We ran DFT (r2SCAN) on Cs1 In1 O6 Zr2 (space group P-1) and found that its theoretical density is 5.02 g/cm3, its decomposition energy (negative if stable) is 25 meV per atom and its atomization energy per atom is 6.07 eV atom⁻¹. We ran r2SCAN+rVV10 on AuAlI4 (space group I-4) and found that its theoretical density is 5.44 g/cm3, its decomposition energy (negative if stable) is 28 meV per atom and its atomization energy per atom is 2.70 eV atom⁻¹. When beta-Cu2HgI4 (space group I-42m) is calculated with r2SCAN+rVV10, the theoretical density is 6.18 g/cm3, the decomposition energy (negative if stable) is 5 meV per atom and the atomization energy per atom is 2.36 eV atom⁻¹. When Cu2HgI4 (I-42m) is measured, the density is 6.116 g/cm³ (tetragonal (red)). When Al7 Cu16 Sc6 (space group Fm-3m) is calculated with DFT (r2SCAN), the theoretical density is 5.82 g/cm3, the decomposition energy (negative if stable) is -14 meV per atom, the atomization energy per atom is 4.25 eV atom⁻¹ and the electronic density of states at the Fermi level N(EF) is 0.39 per eV per atom.